Simulation summary

r²SCAN on r²SCAN+rVV10 geometries run on unsupported (001) nanosheet comprising 6 cationic layers of orthorhombic Pca21-Hf0.5Zr0.5O2, polar axis c, Hf and Zr in alternate planes, 1×2 cell, with 2 × (OH⁻ added on the positive face and H⁺ added on the negative face), doped with 1 Ce for Hf per 53 Å² cell, dopants in the outermost cation layer at the polarization's positive face (remark: not checked against measurements) finished: E_sol per Ce (fluorite CeO2 → monoclinic HfO2) = -0.299 eV per Ce
LDA on r²SCAN+rVV10 geometries run on freestanding ZrO2 membrane with (001) faces and 6 cation layers, derived from the monoclinic P21/c polymorph, 1 Ce_Zr in a bare 2×1 cell of 54 Å², dopants in the innermost layers (remark: not checked against measurements) finished: E_sol per Ce (fluorite CeO2 → monoclinic ZrO2) = 0.482 eV per Ce, absolute value of the change in the vacuum potential jump on dopant incorporation = 0.07 eV
one-shot HSE06 on r²SCAN+rVV10 orbitals and geometries run on freestanding anatase (I41/amd) TiO2 (101) slab with 6 cation layers, 2x1 cell, bare film, Ce-doped at 1 Ti sites, cell area 39 Å², dopants in the 2nd cation layer (remark: not checked against measurements) finished: solution energy (taking up fluorite CeO2 and giving off rutile TiO2) = 1.786 eV per Ce